Calculated properties

We ran r²SCAN on BaMgAl<sub>2</sub>Sn (Imm2) and found that its 450 nm reflectance is 58 %, its 550 nm reflectance is 55 %, its 633 nm reflectance is 52 % and its 650 nm reflectance is 52 %.
We ran r²SCAN on Y<sub>5</sub>Al<sub>3</sub>C<sub>4</sub> (P4/mbm) and found that its 450 nm reflectance is 38 %, its 550 nm reflectance is 41 %, its 633 nm reflectance is 42 % and its 650 nm reflectance is 41 %.
When CaLaPdZn (F-43m) is calculated with r²SCAN, the 450 nm reflectance is 41 %, the 550 nm reflectance is 52 %, the 633 nm reflectance is 40 % and the 650 nm reflectance is 37 %.
We ran r²SCAN on Y8NiSe4S3 (R-3m) and found that its 450 nm reflectance is 20 %, its 550 nm reflectance is 26 %, its 633 nm reflectance is 41 % and its 650 nm reflectance is 43 %.
When BaAgIn<sub>3</sub> (Cmcm) is calculated with r²SCAN, the 450 nm reflectance is 56 %, the 550 nm reflectance is 52 %, the 633 nm reflectance is 57 % and the 650 nm reflectance is 58 %.
When CaCoPN (P4/nmm) is calculated with r²SCAN, the 450 nm reflectance is 31 %, the 550 nm reflectance is 30 %, the 633 nm reflectance is 25 % and the 650 nm reflectance is 24 %.
We ran r²SCAN on Ag<sub>5</sub>AuZn<sub>6</sub> (Immm) and found that its 450 nm reflectance is 57 %, its 550 nm reflectance is 62 %, its 633 nm reflectance is 80 % and its 650 nm reflectance is 85 %.
When FePd<sub>2</sub>Pt<sub>5</sub> (I4/mmm) is calculated with r²SCAN, the 450 nm reflectance is 70 %, the 550 nm reflectance is 72 %, the 633 nm reflectance is 73 % and the 650 nm reflectance is 73 %.
When Hf<sub>2</sub>AuC (P6<sub>3</sub>/mmc) is calculated with r²SCAN, the 450 nm reflectance is 41 %, the 550 nm reflectance is 40 %, the 633 nm reflectance is 51 % and the 650 nm reflectance is 51 %.
We ran r2SCAN+rVV10 on CsAmS<sub>2</sub> (R-3m) and found that its 450 nm reflectance is 17 %, its 550 nm reflectance is 21 %, its 633 nm reflectance is 20 % and its 650 nm reflectance is 20 %.
We ran r²SCAN on Mg<sub>2</sub>AuZn (P4/mmm) and found that its 450 nm reflectance is 85 %, its 550 nm reflectance is 87 %, its 633 nm reflectance is 88 % and its 650 nm reflectance is 88 %.
We ran r²SCAN on HfMo<sub>3</sub> (Immm) and found that its 450 nm reflectance is 57 %, its 550 nm reflectance is 60 %, its 633 nm reflectance is 64 % and its 650 nm reflectance is 64 %.
When TaPd2Cu (Pmmn) is calculated with r²SCAN, the 450 nm reflectance is 53 %, the 550 nm reflectance is 54 %, the 633 nm reflectance is 55 % and the 650 nm reflectance is 55 %.
We ran r²SCAN on Hf<sub>2</sub>Rh<sub>3</sub>In<sub>2</sub> (R-3m) and found that its 450 nm reflectance is 42 %, its 550 nm reflectance is 49 %, its 633 nm reflectance is 46 % and its 650 nm reflectance is 45 %.
When Mo3Al2C (P4132) is calculated with r²SCAN, the 450 nm reflectance is 48 %, the 550 nm reflectance is 50 %, the 633 nm reflectance is 58 % and the 650 nm reflectance is 59 %.
We ran r²SCAN on La<sub>2</sub>CuAl<sub>7</sub> (P-4m2) and found that its 450 nm reflectance is 59 %, its 550 nm reflectance is 62 %, its 633 nm reflectance is 62 % and its 650 nm reflectance is 62 %.
We ran r2SCAN+rVV10 on BaAuSe<sub>2</sub> (P4mm) and found that its 450 nm reflectance is 28 %, its 550 nm reflectance is 37 %, its 633 nm reflectance is 36 % and its 650 nm reflectance is 35 %.
When Mn<sub>5</sub>Ru<sub>3</sub> (Pmmm) is calculated with r²SCAN, the 450 nm reflectance is 53 %, the 550 nm reflectance is 50 %, the 633 nm reflectance is 53 % and the 650 nm reflectance is 54 %.
We ran r²SCAN on ZnAl<sub>5</sub> (Cm) and found that its 450 nm reflectance is 94 %, its 550 nm reflectance is 93 %, its 633 nm reflectance is 93 % and its 650 nm reflectance is 93 %.
We ran r²SCAN on BaPdIn<sub>3</sub> (Cmcm) and found that its 450 nm reflectance is 46 %, its 550 nm reflectance is 55 %, its 633 nm reflectance is 63 % and its 650 nm reflectance is 63 %.
When Mn<sub>2</sub>FeSnN (P4/mmm) is calculated with r²SCAN, the 450 nm reflectance is 47 %, the 550 nm reflectance is 50 %, the 633 nm reflectance is 52 % and the 650 nm reflectance is 53 %.
When Y4P3S (I4/mmm) is calculated with r²SCAN, the 450 nm reflectance is 31 %, the 550 nm reflectance is 29 %, the 633 nm reflectance is 27 % and the 650 nm reflectance is 27 %.
When Hf<sub>3</sub>Zn<sub>3</sub>C (Fd-3m) is calculated with r²SCAN, the 450 nm reflectance is 48 %, the 550 nm reflectance is 51 %, the 633 nm reflectance is 54 % and the 650 nm reflectance is 55 %.
We ran r2SCAN+rVV10 on Pd<sub>5</sub>InSe<sub>2</sub> (I4/mmm) and found that its 450 nm reflectance is 58 %, its 550 nm reflectance is 61 %, its 633 nm reflectance is 63 % and its 650 nm reflectance is 63 %.
We ran r2SCAN+rVV10 on Ba6In2NF (Fm-3m) and found that its 450 nm reflectance is 35 %, its 550 nm reflectance is 38 %, its 633 nm reflectance is 38 % and its 650 nm reflectance is 39 %.
When YbTl<sub>3</sub> (Pm-3m) is calculated with r²SCAN, the 450 nm reflectance is 77 %, the 550 nm reflectance is 84 %, the 633 nm reflectance is 87 % and the 650 nm reflectance is 87 %.
We ran r²SCAN on ScFeIr (Imma) and found that its 450 nm reflectance is 55 %, its 550 nm reflectance is 56 %, its 633 nm reflectance is 57 % and its 650 nm reflectance is 57 %.
When Hf2SbTe2 (R-3m) is calculated with r2SCAN+rVV10, the 450 nm reflectance is 39 %, the 550 nm reflectance is 36 %, the 633 nm reflectance is 31 % and the 650 nm reflectance is 30 %.
When Sc<sub>4</sub>BiSbTe<sub>2</sub> (P2/m) is calculated with r2SCAN+rVV10, the 450 nm reflectance is 37 %, the 550 nm reflectance is 36 %, the 633 nm reflectance is 34 % and the 650 nm reflectance is 34 %.
We ran r²SCAN on HfTi4In (Cmmm) and found that its 450 nm reflectance is 56 %, its 550 nm reflectance is 57 %, its 633 nm reflectance is 58 % and its 650 nm reflectance is 58 %.
We ran r²SCAN on Mg<sub>4</sub>Pt<sub>2</sub>AlSi (P-6m2) and found that its 450 nm reflectance is 45 %, its 550 nm reflectance is 53 %, its 633 nm reflectance is 50 % and its 650 nm reflectance is 49 %.
We ran r²SCAN on Ca<sub>2</sub>Sn (dicalcium stannide) (P6<sub>3</sub>/mmc) and found that its 450 nm reflectance is 52 %, its 550 nm reflectance is 60 %, its 633 nm reflectance is 53 % and its 650 nm reflectance is 52 %.